Calculated properties

Task: estimate the r2SCAN+rVV10 result for the band of the O-H stretch of hydrogen-bonded OH bonded to Si (the lower in wavenumber of 2 such; one mode per cell) at the reacting site after the step O-SiHCl2* + H2O → O-SiHCl(OH)* + HCl (earlier: SiHCl3 binds at O-H and loses Cl as HCl) on amorphous SiO₂ surface carrying 4.1 × 10¹⁴ OH/cm² (1.5 nm² cell) (remark: one small patch, and a learned potential made the glass; the product may have lower forms).
Answer: mean length of the stretching bonds 0.990 Å, Cartesian force constant between the bond's two atoms (along the bond) 36.4 eV/Å² and hydrogen-bond length from H to O 1.63 Å

Q: What does PBEsol give for the band of the antisymmetric Hf-Cl stretch of Cl bonded to Hf (2 modes per cell) at the reacting site after the step Si-H* + HfCl4 → Si-HfCl3* + HCl on H-terminated Si(111) (one H per surface Si atom) (1.2 nm² cell) (remark: the product may have lower forms)?
A: The mean length of the stretching bonds is 2.292 Å.

Task: estimate the r2SCAN+rVV10 result for the band of the antisymmetric C-H stretch of CH3 bonded to N (the 3rd highest in wavenumber of 3 such; 4 modes per cell) at the reacting site after the step N-H* + HfCp(NMe2)3 → N-Hf(C5H5)(NMe2)2* + HNMe2 on β-Si₃N₄(0001) with 6.0 NH₂/nm² and 6.0 NH/nm² (1.5 nm² cell) (remark: the product may have lower forms).
Answer: mean length of the stretching bonds 1.102 Å and Cartesian force constant between the bond's two atoms (along the bond) 27.1 eV/Å²

Task: estimate the r2SCAN+rVV10 result for the band of the Mo-O stretch of O bonded to Al and Mo (mixed with the bend of OH bonded to Mo; one mode per cell) at the reacting site after the step O-MoF5* + H2O → O-MoF4(OH)* + HF (earlier: MoF6 binds at O-H and loses F as HF) on hydroxyl-terminated α-Al₂O₃(0001) (15.3 μ-OH/nm²) (1.4 nm² cell) (remark: the product may have lower forms).
Answer: mean length of the stretching bonds 1.752 Å, Cartesian force constant between the bond's two atoms (along the bond) 33.7 eV/Å² and share of the named motion in the band 68 %